Task: estimate the r²SCAN result for MgCuH3 (Ama2).
Answer: formation energy -0.1 eV/atom